First-principles data

MgSc3GeN5 [Pm] by DFT-r2SCAN => formation energy from the elements -1.5 eV per atom
MnFe2O4 [R-3m] by r²SCAN+U+rVV10 => formation energy from the elements -1.7 eV per atom; vs measured: MnFe2O4 (Fd-3m): formation enthalpy = -1229 kJ/mol (298 K)
CuMoS2 [P21/m] by r²SCAN+rVV10 => formation energy from the elements -0.7 eV per atom
clinopyroxene NaTiSi2O6 by DFT-r2SCAN => formation energy from the elements -3.0 eV per atom
GeTeS4 [P1] by r²SCAN+rVV10 => formation energy from the elements -0.1 eV per atom
HfAl4 [P4/nmm], non-spin-polarized by DFT-r2SCAN => formation energy from the elements -0.3 eV per atom
SrCu2F6 [C2/c] by DFT-r2SCAN => formation energy from the elements -2.6 eV per atom
CaB2O4(II) by DFT-r2SCAN => formation energy from the elements -2.9 eV per atom; vs measured: CaB2O4 (Pbcn): formation enthalpy = -2031 kJ/mol (298 K)